DFT results

Crystal & Case & Theory & Remark & Length of the shortest adsorbate-to-surface N-Ta bond [Å] & Largest adsorption-induced change in C-N bond length [Å] & Largest change in d(C–C) from the free to the adsorbed molecule [Å] & Largest adsorption-induced change in C-H bond length [Å] \\
\hline
BuNH2 adsorbed on bare θ-TaN(0001), ending in Ta & undissociated, 1.12 molecules/nm² & r2SCAN+rVV10 & the surface is metastable, as it has a lower form & 2.29 & 0.027 & -0.013 & 0.012 \\